| Formula | Space group | Method | Remark | Highest phonon wavenumber at q = 0 (without LO–TO splitting) [cm^-1] |
|---|---|---|---|---|
| Ta2VPd12 | I4/m | SevenNet-0 (machine-learned potential) | without LO-TO splitting | 190 |
| LiCd2AlSe4 | I-4 | PET-MAD-S 1.6 (machine-learned potential) | without LO-TO splitting | 367 |
| naphthalene (C10H8) | - | rVV10 | without LO-TO splitting | 3108 |
| Ge2H6O2Te | Cmcm | rVV10 | without LO-TO splitting | 2129 |